HSE predicts that orthorhombic BaSnF6 (Cmme) has a minimum optical phonon frequency ω_min at the Γ point (imaginary modes negative) of -59.10 cm-1.
GGA-PBEsol predicts that beta-HgS (F-43m) (under +1.2% shear between [110] and [001]) has a minimum optical phonon frequency ω_min at the Γ point (imaginary modes negative) of 170.6 cm-1, a κ_l,avg (300 K) of 1.639 W m⁻¹ K⁻¹ and a directionally averaged lattice thermal conductivity at 300 K without isotope scattering of 1.644 W m⁻¹ K⁻¹.
r²SCAN gives ZnO2 (Pa-3) (+0.5% biaxial strain in the (110) plane) a minimum optical phonon frequency ω_min at the Γ point (imaginary modes negative) of 130.9 cm-1, an orientationally averaged electronic relative permittivity ε_r,∞ of 3.794 and a long-wavelength index of refraction (isotropic average) of 1.948.
HSEsol predicts that tetragonal MgAg2SnSe4 (I-42m) ((100) biaxial strain, ε_∥ = +1%, ε_⊥ = 0) has a minimum optical phonon frequency ω_min at the Γ point (imaginary modes negative) of 39.17 cm-1.